Q: What does PBEsol on r²SCAN geometries give for Ta-site Zn in amorphous Ta75Si25 (arithmetic mean over sites) (remark: not checked against measurements; a learned potential made the glass; sites were chosen for an easy hop of the host's atom)?
A: The binding energy to a neighbouring Ta vacancy (positive if they attract) is 0.13 eV.

Q: What does PBEsol on r²SCAN geometries give for Ta-site Zr in amorphous Ta75Si25 (arithmetic mean over sites) (remark: not checked against measurements; a learned potential made the glass; only 1 site gave a value; sites were chosen for an easy hop of the host's atom)?
A: The binding energy to a neighbouring Ta vacancy (positive if they attract) is 0.40 eV, the barrier to hop into a neighbouring Ta vacancy is 0.58 eV and the activation energy of the vacancy hop relative to Ta's own (barrier difference less binding) is -0.58 eV.

Task: estimate the DFT-r2SCAN result for Ta-site Pd in amorphous Ni50Ta50 (arithmetic mean over sites) (remark: not checked against measurements; a learned potential made the glass; only 2 sites gave a value; sites were chosen for an easy hop of the host's atom).
Answer: binding energy to a neighbouring Ta vacancy (positive if they attract) -0.21 eV and barrier to hop into a neighbouring Ta vacancy 0.40 eV

Q: What does RPBE on r²SCAN geometries give for Ta-site Ir in amorphous TaN (arithmetic mean over sites) (remark: not checked against measurements; a learned potential made the glass; only 1 site gave a value; sites were chosen for an easy hop of the host's atom)?
A: The binding energy to a neighbouring Ta vacancy (positive if they attract) is -0.41 eV and the activation energy of the vacancy hop relative to Ta's own (barrier difference less binding) is -0.87 eV.

Q: What does RPBE on r²SCAN geometries give for Ta-site Re in amorphous Ir45Ta55 (arithmetic mean over sites) (remark: not checked against measurements; a learned potential made the glass; only 2 sites gave a value; sites were chosen for an easy hop of the host's atom)?
A: The binding energy to a neighbouring Ta vacancy (positive if they attract) is -0.81 eV and the barrier to hop into a neighbouring Ta vacancy is 0.98 eV.